## ZrRb2SF4 (space group Immm, no. 71)
hybrid DFT (HSE06) results
computed energy gap: 4.40 eV

## ScGeS3 (space group P-31m, no. 162)
r2SCAN+rVV10 results
computed energy gap: 1.22 eV

## Ga4FeAs4Se (space group Cm, no. 8)
hybrid DFT (HSE06) results
computed energy gap: 1.29 eV

## ordered ZrSe1.5S0.5 (space group Pm, no. 6)
HSE06+D3 results
average volume per atom: 23.3 A^3/atom